Calculated properties

Formula	System	Functional	Remark	Work function with the adsorbate [eV]
Mo(110), with half a layer of O in threefold hollows (2×1)	intact adsorbed benzaldehyde, coverage 0.89 per nm²	r2SCAN on r2SCAN+rVV10 geometries	-	4.75
(0001) surface of ruthenium with every fcc hollow occupied by one hydrogen atom	reacted O2 (turned into HO2 (with H from the slab, on Ru)), θ = 0.99 nm⁻²	r2SCAN on r2SCAN+rVV10 geometries	other products may be lower	4.80
adsorbate-free Cu (111) facet	intact adsorbed HfCp(NMe2)3, θ = 0.67 nm⁻²	r2SCAN on r2SCAN+rVV10 geometries	-	3.33
bare TiN(100)	adsorbed product of the step MoF6 → MoF5* + F*, coverage 0.86 per nm²	r2SCAN on r2SCAN+rVV10 geometries	the program warned about the relaxation's electronic state; may be in another magnetic state; the product may have lower forms	4.98
adsorbate-free Rh (111) facet	reacted SiI4 (split into ISi (on Rh) and 3 × I (on Rh)), θ = 1.01 nm⁻²	r2SCAN on r2SCAN+rVV10 geometries	other products may be lower	4.58
clean, distorted cubic TaN(100) surface	reacted SF6 (split into F2S (on Ta) and 4 × F (on Ta)), θ = 0.65 nm⁻²	r2SCAN on r2SCAN+rVV10 geometries	the thin slab distorts; the surface is metastable, as it has a lower form; other products may be lower	4.31
clean (110) surface of RuAl	intact adsorbed Ti(OMe)4, θ = 1.00 nm⁻²	r2SCAN on r2SCAN+rVV10 geometries	-	3.83
Ir(111) with one fcc-bound O atom per four top-layer Ir atoms (2×2 periodicity)	intact adsorbed GaEt3, θ = 0.98 nm⁻²	r2SCAN on r2SCAN+rVV10 geometries	at best metastable, as a reacted form is lower	4.89
bare W(110)	intact adsorbed benzene, coverage 0.88 per nm²	r2SCAN on r2SCAN+rVV10 geometries	-	4.20
adsorbate-free Ta (110) facet	reacted EtOH (split into C2H5O (on Ta) and H (on Ta)), θ = 0.81 nm⁻²	r2SCAN on r2SCAN+rVV10 geometries	other products may be lower	4.24
Si-terminated bare CoSi₂(111) surface (outermost trilayer Si-Co-Si)	intact adsorbed AlMe2Cl, θ = 0.91 nm⁻²	r2SCAN on r2SCAN+rVV10 geometries	at best metastable, as a reacted form is lower	5.16
clean (110) surface of NiAl	intact adsorbed SO2, θ = 1.08 nm⁻²	r2SCAN on r2SCAN+rVV10 geometries	-	5.01
adsorbate-free Co (0001) facet	reacted SiMe3Cl (split into C2H6Si (on Co), CH3 (on Co) and Cl (on Co)), θ = 1.19 nm⁻²	r2SCAN on r2SCAN+rVV10 geometries	other products may be lower	4.13
bare Pnma-NiSi(010) (shortest cell edge along b)	reacted RuCp2 (rearranged), θ = 0.89 nm⁻²	r2SCAN on r2SCAN+rVV10 geometries	the thin slab distorts; the surface is metastable, as it has a lower form; other products may be lower	3.00